Relaxed structures from a DFT study of the etch step (*O)3Si(CH3) + HF(g) + H2O(g) → (*O)3SiF + CH4(g) + H2O(g) (HF replacing CH3, with H2O as the proton's relay) on α-cristobalite SiO2(101) with 4.9 Si-CH3 per nm²

They can include metastable forms, forms that only their symmetry keeps from distorting, and reference structures, such as a clean host or a free molecule. Many lattices were held, and may come from another functional. Learned potentials proposed many of the starting structures, and made any amorphous part.

A slab (7 C, 1 F, 29 H, 56 O and 32 Si atoms), relaxed in r2SCAN+rVV10 with the first 40 atoms held:
125
Lattice="12.8567 0 0 -2.0524 12.6918 0 0 0 25" pbc="T T F"
H 7.08 2.814 6
H 3.353 5.987 6
H -0.375 9.16 6
H 8.755 12.333 6
H 1.73 0.184 6.474
H 10.859 3.357 6.474
H 7.132 6.53 6.474
H 3.405 9.703 6.474
O 5.86 1.102 7.332
O 2.133 4.275 7.332
O 11.262 7.448 7.332
O 7.535 10.621 7.332
Si 6.589 2.542 7.355
Si 2.862 5.715 7.355
Si -0.866 8.888 7.355
Si 8.264 12.061 7.355
Si 2.254 0.295 7.843
O 9.267 0.518 7.774
Si 11.383 3.467 7.843
O 5.539 3.691 7.774
Si 7.656 6.64 7.843
O 1.812 6.864 7.774
Si 3.929 9.813 7.843
O 10.941 10.037 7.774
O 0 2.816 7.898
O 9.129 5.989 7.898
O 5.402 9.162 7.898
O 1.675 12.335 7.898
Si 5.232 0.017 8.345
O 2.383 1.84 8.29
Si 1.505 3.19 8.345
O 11.512 5.013 8.29
Si 10.634 6.363 8.345
O 7.785 8.186 8.29
Si 6.907 9.536 8.345
O 4.058 11.358 8.29
O 7.806 2.577 8.414
O 4.078 5.75 8.414
O 0.351 8.923 8.414
O 9.481 12.096 8.414
Si 9.103 1.72 8.842
Si 5.376 4.894 8.843
Si 1.648 8.065 8.841
Si 10.78 11.239 8.844
O 10.409 2.672 8.868
O 6.683 5.846 8.867
O 2.953 9.019 8.867
O -0.773 12.194 8.866
O 5.268 0.641 9.837
O 1.548 3.805 9.842
O 10.675 6.974 9.844
O 6.955 10.161 9.838
O 8.885 1.123 10.326
O 5.163 4.308 10.329
O 1.433 7.45 10.314
O 10.581 10.644 10.328
Si 4.72 0.372 11.329
Si 1.009 3.544 11.34
Si 10.144 6.71 11.345
O 5.671 8.435 11.325
Si 6.42 9.862 11.329
O 0.25 2.12 11.37
O 9.395 5.28 11.382
O 1.928 11.635 11.362
O 11.002 0.594 11.826
Si 9.54 1.272 11.794
O 3.696 1.538 11.76
O 7.27 3.774 11.832
Si 5.805 4.456 11.804
O -0.02 4.716 11.756
O 3.551 6.931 11.816
Si 2.089 7.614 11.779
O 9.111 7.878 11.763
Si -1.637 10.803 11.804
O 5.367 11.02 11.751
O -0.175 10.123 11.862
O 9.675 2.817 12.247
O 2.253 9.171 12.178
O -1.487 12.357 12.234
O 5.957 6.003 12.26
Si 5.034 7.341 12.346
O 5.954 0.408 12.386
Si 12.489 0.991 12.358
O 2.219 3.579 12.417
Si 8.757 4.159 12.366
O 11.358 6.753 12.417
O 7.62 9.907 12.411
Si 1.33 10.496 12.356
O 8.57 0.493 12.835
O 4.836 3.696 12.845
O 1.118 6.881 12.84
O 10.234 10.056 12.841
Si 5.212 12.252 12.771
Si 3.534 2.728 12.858
Si -0.18 5.906 12.853
Si 8.945 9.071 12.857
C 12.397 1.562 14.108
C 8.676 4.725 14.118
C 4.952 8.004 14.062
H 4.302 8.885 14.084
C 1.351 11.021 14.12
H 11.556 2.25 14.226
H 7.838 5.416 14.241
F 4.99 11.687 14.234
H 0.587 11.778 14.314
H 0.444 2.083 14.433
H 9.583 5.242 14.441
H 5.929 8.312 14.44
H 2.325 11.426 14.409
C 3.357 2.076 14.568
C -0.351 5.257 14.567
C 8.782 8.431 14.573
H 2.532 1.367 14.655
H 11.694 4.533 14.656
H 4.538 7.261 14.749
H 8.001 7.675 14.663
H 12.232 0.712 14.777
H 8.51 3.875 14.786
H 1.146 10.159 14.763
H 4.275 1.559 14.864
H 0.576 4.76 14.867
H 9.727 7.976 14.884
H 3.187 2.89 15.278
H -0.538 6.071 15.274
H 8.554 9.244 15.269

A slab (7 C, 1 F, 29 H, 56 O and 32 Si atoms), relaxed in r2SCAN+rVV10 with the first 40 atoms held:
125
Lattice="12.8567 0 0 -2.0524 12.6918 0 0 0 25" pbc="T T F"
H 7.08 2.814 6
H 3.353 5.987 6
H -0.375 9.16 6
H 8.755 12.333 6
H 1.73 0.184 6.474
H 10.859 3.357 6.474
H 7.132 6.53 6.474
H 3.405 9.703 6.474
O 5.86 1.102 7.332
O 2.133 4.275 7.332
O 11.262 7.448 7.332
O 7.535 10.621 7.332
Si 6.589 2.542 7.355
Si 2.862 5.715 7.355
Si -0.866 8.888 7.355
Si 8.264 12.061 7.355
Si 2.254 0.295 7.843
O 9.267 0.518 7.774
Si 11.383 3.467 7.843
O 5.539 3.691 7.774
Si 7.656 6.64 7.843
O 1.812 6.864 7.774
Si 3.929 9.813 7.843
O 10.941 10.037 7.774
O 0 2.816 7.898
O 9.129 5.989 7.898
O 5.402 9.162 7.898
O 1.675 12.335 7.898
Si 5.232 0.017 8.345
O 2.383 1.84 8.29
Si 1.505 3.19 8.345
O 11.512 5.013 8.29
Si 10.634 6.363 8.345
O 7.785 8.186 8.29
Si 6.907 9.536 8.345
O 4.058 11.358 8.29
O 7.806 2.577 8.414
O 4.078 5.75 8.414
O 0.351 8.923 8.414
O 9.481 12.096 8.414
Si 9.103 1.72 8.842
Si 5.376 4.894 8.843
Si 1.649 8.065 8.841
Si 10.779 11.239 8.843
O 10.409 2.671 8.868
O 6.682 5.846 8.866
O 2.954 9.02 8.867
O -0.773 12.193 8.866
O 5.268 0.641 9.838
O 1.548 3.804 9.842
O 10.675 6.976 9.843
O 6.954 10.159 9.838
O 8.886 1.123 10.326
O 5.162 4.307 10.328
O 1.438 7.45 10.315
O 10.574 10.644 10.326
Si 4.713 0.377 11.328
Si 1.003 3.545 11.339
Si 10.134 6.71 11.341
O 5.651 8.447 11.328
Si 6.412 9.867 11.328
O 0.242 2.122 11.366
O 9.381 5.282 11.365
O 1.916 11.642 11.361
O 5.366 11.034 11.741
O 10.996 0.595 11.836
Si 9.536 1.277 11.796
O 3.693 1.547 11.756
O 7.263 3.774 11.84
Si 5.801 4.462 11.804
O -0.026 4.719 11.752
O 3.544 6.932 11.839
Si 2.083 7.618 11.785
O 9.102 7.88 11.758
Si -1.645 10.802 11.802
O -0.182 10.122 11.856
O 9.673 2.824 12.242
O 2.247 9.177 12.181
O -1.492 12.357 12.23
O 5.958 6.01 12.251
O 5.943 0.409 12.391
Si 12.486 0.993 12.359
O 2.209 3.578 12.421
Si 8.754 4.164 12.361
O 11.342 6.746 12.42
Si 5.032 7.346 12.353
O 7.611 9.908 12.411
Si 1.32 10.5 12.353
O 8.559 0.506 12.837
O 4.826 3.709 12.846
O 1.102 6.89 12.839
O 10.227 10.056 12.839
Si 5.206 12.258 12.77
Si 3.529 2.734 12.859
Si -0.189 5.907 12.852
Si 8.937 9.071 12.854
C 12.412 1.569 14.109
C 8.693 4.742 14.111
C 4.979 7.998 14.075
C 1.326 11.03 14.114
H 4.198 8.761 14.159
F 4.991 11.682 14.231
H 11.539 2.211 14.251
H 7.836 5.406 14.251
H 0.633 11.861 14.27
H 0.439 2.143 14.399
H 9.592 5.291 14.402
H 5.92 8.467 14.37
H 2.321 11.344 14.443
C 3.36 2.078 14.569
C -0.354 5.256 14.566
C 8.771 8.43 14.57
H 2.524 1.382 14.662
H 11.705 4.516 14.654
H 7.991 7.671 14.655
H 12.317 0.718 14.79
H 8.575 3.894 14.791
H 4.754 7.202 14.79
H 1.006 10.201 14.751
H 4.273 1.549 14.856
H 0.583 4.778 14.869
H 9.716 7.978 14.884
H 3.206 2.894 15.282
H -0.559 6.067 15.271
H 8.537 9.242 15.264

A slab (7 C, 1 F, 29 H, 56 O and 32 Si atoms), relaxed in r2SCAN+rVV10 with the first 40 atoms held:
125
Lattice="12.8567 0 0 -2.0524 12.6918 0 0 0 25" pbc="T T F"
H 7.08 2.814 6
H 3.353 5.987 6
H -0.375 9.16 6
H 8.755 12.333 6
H 1.73 0.184 6.474
H 10.859 3.357 6.474
H 7.132 6.53 6.474
H 3.405 9.703 6.474
O 5.86 1.102 7.332
O 2.133 4.275 7.332
O 11.262 7.448 7.332
O 7.535 10.621 7.332
Si 6.589 2.542 7.355
Si 2.862 5.715 7.355
Si -0.866 8.888 7.355
Si 8.264 12.061 7.355
Si 2.254 0.295 7.843
O 9.267 0.518 7.774
Si 11.383 3.467 7.843
O 5.539 3.691 7.774
Si 7.656 6.64 7.843
O 1.812 6.864 7.774
Si 3.929 9.813 7.843
O 10.941 10.037 7.774
O 0 2.816 7.898
O 9.129 5.989 7.898
O 5.402 9.162 7.898
O 1.675 12.335 7.898
Si 5.232 0.017 8.345
O 2.383 1.84 8.29
Si 1.505 3.19 8.345
O 11.512 5.013 8.29
Si 10.634 6.363 8.345
O 7.785 8.186 8.29
Si 6.907 9.536 8.345
O 4.058 11.358 8.29
O 7.806 2.577 8.414
O 4.078 5.75 8.414
O 0.351 8.923 8.414
O 9.481 12.096 8.414
Si 9.103 1.72 8.842
Si 5.376 4.894 8.844
Si 1.648 8.065 8.841
Si 10.78 11.239 8.844
O 10.409 2.672 8.868
O 6.683 5.846 8.867
O 2.954 9.019 8.867
O -0.773 12.193 8.866
O 5.27 0.642 9.837
O 1.547 3.804 9.842
O 10.676 6.976 9.843
O 6.954 10.16 9.838
O 8.886 1.123 10.326
O 5.163 4.308 10.33
O 1.433 7.451 10.314
O 10.58 10.644 10.327
Si 4.717 0.374 11.327
Si 1.007 3.546 11.341
Si 10.142 6.712 11.343
O 5.665 8.438 11.327
Si 6.417 9.863 11.329
O 0.246 2.122 11.372
O 9.391 5.282 11.375
O 1.922 11.637 11.356
O 5.366 11.024 11.748
O 10.999 0.595 11.831
Si 9.538 1.274 11.795
O 3.694 1.541 11.756
O 7.268 3.776 11.835
Si 5.804 4.458 11.805
O -0.021 4.719 11.754
O 3.548 6.932 11.82
Si 2.086 7.616 11.781
O 9.109 7.881 11.76
Si -1.64 10.803 11.804
O -0.177 10.123 11.864
O 9.674 2.82 12.244
O 2.251 9.174 12.179
O -1.488 12.357 12.231
O 5.955 6.005 12.26
Si 5.031 7.343 12.348
O 5.947 0.406 12.388
Si 12.488 0.991 12.359
O 2.217 3.58 12.417
Si 8.757 4.162 12.363
O 11.353 6.752 12.418
O 7.617 9.909 12.41
Si 1.328 10.499 12.355
O 8.565 0.499 12.835
O 4.833 3.699 12.845
O 1.113 6.885 12.84
O 10.231 10.059 12.841
Si 5.209 12.254 12.77
Si 3.532 2.73 12.857
Si -0.183 5.907 12.853
Si 8.942 9.072 12.856
C 12.402 1.558 14.112
C 8.687 4.734 14.114
C 4.952 8.004 14.065
H 4.269 8.858 14.1
C 1.351 11.037 14.114
H 11.555 2.237 14.239
F 4.991 11.687 14.233
H 7.826 5.395 14.251
H 0.615 11.826 14.287
H 0.446 2.086 14.431
H 9.58 5.286 14.414
H 5.923 8.35 14.425
H 2.335 11.412 14.412
H 2.53 1.361 14.646
C 3.355 2.071 14.564
C -0.354 5.257 14.566
C 8.775 8.43 14.571
H 11.69 4.534 14.655
H 8.003 7.663 14.653
H 12.251 0.704 14.779
H 8.567 3.884 14.791
H 4.581 7.245 14.759
H 1.102 10.195 14.766
H 4.272 1.553 14.86
H 0.573 4.758 14.865
H 9.722 7.987 14.891
H 3.181 2.88 15.279
H -0.54 6.069 15.274
H 8.53 9.239 15.265

A slab (7 C, 1 F, 29 H, 56 O and 32 Si atoms), relaxed in r2SCAN+rVV10 with the first 40 atoms held:
125
Lattice="12.8567 0 0 -2.0524 12.6918 0 0 0 25" pbc="T T F"
H 7.08 2.814 6
H 3.353 5.987 6
H -0.375 9.16 6
H 8.755 12.333 6
H 1.73 0.184 6.474
H 10.859 3.357 6.474
H 7.132 6.53 6.474
H 3.405 9.703 6.474
O 5.86 1.102 7.332
O 2.133 4.275 7.332
O 11.262 7.448 7.332
O 7.535 10.621 7.332
Si 6.589 2.542 7.355
Si 2.862 5.715 7.355
Si -0.866 8.888 7.355
Si 8.264 12.061 7.355
Si 2.254 0.294 7.843
O 9.266 0.518 7.774
Si 11.383 3.467 7.843
O 5.539 3.691 7.774
Si 7.656 6.64 7.843
O 1.812 6.864 7.774
Si 3.929 9.813 7.843
O 10.942 10.037 7.774
O 0 2.816 7.898
O 9.129 5.989 7.898
O 5.402 9.162 7.898
O 1.675 12.335 7.898
Si 5.232 0.017 8.345
O 2.383 1.84 8.29
Si 1.505 3.19 8.345
O 11.512 5.013 8.29
Si 10.634 6.363 8.345
O 7.785 8.186 8.29
Si 6.907 9.536 8.345
O 4.058 11.358 8.29
O 7.806 2.577 8.414
O 4.078 5.75 8.414
O 0.351 8.923 8.414
O 9.48 12.096 8.414
Si 9.103 1.72 8.843
Si 5.376 4.894 8.843
Si 1.649 8.065 8.841
Si 10.78 11.239 8.844
O 10.409 2.671 8.869
O 6.682 5.846 8.867
O 2.954 9.019 8.868
O -0.773 12.194 8.867
O 5.27 0.644 9.837
O 1.548 3.807 9.842
O 10.677 6.977 9.843
O 6.956 10.16 9.838
O 8.884 1.121 10.326
O 5.161 4.306 10.327
O 1.433 7.45 10.313
O 10.58 10.644 10.328
Si 4.727 0.37 11.33
Si 1.016 3.542 11.342
Si 10.151 6.708 11.345
O 5.677 8.435 11.334
Si 6.427 9.86 11.331
O 0.264 2.114 11.37
O 9.407 5.275 11.378
O 1.939 11.63 11.358
O 11.007 0.592 11.817
Si 9.545 1.269 11.792
O 3.699 1.53 11.77
O 7.277 3.773 11.817
Si 5.812 4.453 11.798
O -0.017 4.707 11.766
O 3.557 6.928 11.807
Si 2.094 7.611 11.777
O 9.113 7.87 11.77
Si -1.632 10.799 11.802
O 5.373 11.018 11.752
O -0.167 10.123 11.851
O 9.679 2.814 12.247
O 2.257 9.167 12.18
O -1.484 12.351 12.236
O 5.963 5.999 12.255
Si 5.037 7.335 12.346
O 5.963 0.408 12.385
Si 12.494 0.987 12.355
O 2.231 3.58 12.413
Si 8.762 4.155 12.359
O 11.366 6.752 12.414
O 7.631 9.91 12.408
Si 1.336 10.494 12.351
O 8.579 0.489 12.836
O 4.848 3.691 12.842
O 1.127 6.875 12.838
O 10.246 10.047 12.841
Si 5.22 12.249 12.772
Si 3.542 2.728 12.861
Si -0.174 5.904 12.856
Si 8.951 9.068 12.859
C 12.391 1.561 14.103
C 8.67 4.723 14.109
C 4.944 7.978 14.069
H 4.241 8.816 14.116
C 1.348 11.028 14.112
H 11.575 2.281 14.204
H 7.861 5.451 14.217
F 4.998 11.683 14.236
H 0.686 11.884 14.262
H 0.45 2.045 14.447
H 5.908 8.341 14.433
H 2.352 11.306 14.446
H 9.592 5.196 14.453
C 3.367 2.097 14.578
C -0.346 5.274 14.576
C 8.781 8.44 14.578
H 2.53 1.404 14.683
H 11.707 4.543 14.676
H 7.991 7.694 14.673
H 0.994 10.212 14.749
H 12.178 0.718 14.767
H 8.451 3.879 14.77
H 4.591 7.201 14.752
H 4.278 1.572 14.878
H 0.586 4.791 14.885
H 9.72 7.977 14.894
H 3.212 2.925 15.277
H -0.543 6.096 15.271
H 8.561 9.26 15.267

A slab (7 C, 1 F, 29 H, 56 O and 32 Si atoms), relaxed in r2SCAN+rVV10 with the first 40 atoms held:
125
Lattice="12.8567 0 0 -2.0524 12.6918 0 0 0 25" pbc="T T F"
H 7.08 2.814 6
H 3.353 5.987 6
H -0.375 9.16 6
H 8.755 12.333 6
H 1.73 0.184 6.474
H 10.859 3.357 6.474
H 7.132 6.53 6.474
H 3.405 9.703 6.474
O 5.86 1.102 7.332
O 2.133 4.275 7.332
O 11.262 7.448 7.332
O 7.535 10.621 7.332
Si 6.589 2.542 7.355
Si 2.862 5.715 7.355
Si -0.866 8.888 7.355
Si 8.264 12.061 7.355
Si 2.254 0.295 7.843
O 9.267 0.518 7.774
Si 11.383 3.467 7.843
O 5.539 3.691 7.774
Si 7.656 6.64 7.843
O 1.812 6.864 7.774
Si 3.929 9.813 7.843
O 10.941 10.037 7.774
O 0 2.816 7.898
O 9.129 5.989 7.898
O 5.402 9.162 7.898
O 1.675 12.335 7.898
Si 5.232 0.017 8.345
O 2.383 1.84 8.29
Si 1.505 3.19 8.345
O 11.512 5.013 8.29
Si 10.634 6.363 8.345
O 7.785 8.186 8.29
Si 6.907 9.536 8.345
O 4.058 11.358 8.29
O 7.806 2.577 8.414
O 4.078 5.75 8.414
O 0.351 8.923 8.414
O 9.481 12.096 8.414
Si 9.103 1.72 8.843
Si 5.376 4.895 8.843
Si 1.649 8.065 8.84
Si 10.78 11.239 8.843
O 10.409 2.672 8.868
O 6.683 5.846 8.867
O 2.954 9.02 8.867
O -0.772 12.193 8.867
O 5.267 0.641 9.838
O 1.547 3.805 9.843
O 10.674 6.974 9.844
O 6.956 10.16 9.838
O 8.888 1.122 10.327
O 5.161 4.307 10.328
O 1.432 7.451 10.313
O 10.576 10.643 10.325
Si 4.712 0.37 11.328
Si 1.001 3.542 11.338
Si 10.137 6.708 11.343
O 5.659 8.437 11.318
Si 6.414 9.861 11.326
O 0.237 2.119 11.359
O 9.386 5.279 11.375
O 1.914 11.635 11.353
O 5.362 11.023 11.743
O 10.994 0.591 11.844
Si 9.534 1.272 11.799
O 3.69 1.538 11.759
O 7.262 3.773 11.839
Si 5.799 4.458 11.804
O -0.027 4.715 11.755
O 3.544 6.93 11.822
Si 2.082 7.616 11.78
O 9.104 7.878 11.76
Si -1.645 10.802 11.802
O -0.183 10.119 11.861
O 2.245 9.173 12.179
O -1.49 12.356 12.228
O 9.669 2.818 12.25
O 5.952 6.006 12.258
Si 5.029 7.344 12.344
O 5.94 0.399 12.392
Si 12.488 0.991 12.357
O 2.206 3.569 12.421
Si 8.752 4.16 12.365
O 11.347 6.747 12.419
O 7.609 9.903 12.413
Si 1.321 10.498 12.352
O 8.556 0.497 12.835
O 4.823 3.702 12.842
O 1.108 6.884 12.837
O 10.225 10.059 12.839
Si 5.204 12.248 12.77
Si 3.527 2.727 12.859
Si -0.187 5.905 12.853
Si 8.938 9.07 12.855
C 12.427 1.572 14.107
C 8.679 4.735 14.114
C 4.953 8.011 14.059
H 4.222 8.823 14.105
C 1.337 11.035 14.111
H 7.857 5.445 14.234
F 4.989 11.673 14.23
H 11.542 2.196 14.258
H 0.651 11.871 14.266
H 0.445 2.165 14.382
H 9.598 5.23 14.436
H 5.91 8.418 14.392
H 2.335 11.343 14.436
C 3.361 2.081 14.572
C -0.354 5.263 14.569
C 8.782 8.432 14.572
H 2.521 1.393 14.678
H 11.718 4.51 14.659
H 7.972 7.708 14.679
H 12.359 0.721 14.791
H 8.492 3.89 14.783
H 4.645 7.236 14.766
H 1.013 10.21 14.753
H 4.272 1.548 14.858
H 0.588 4.804 14.883
H 9.714 7.938 14.862
H 3.218 2.903 15.28
H -0.577 6.076 15.266
H 8.603 9.252 15.273
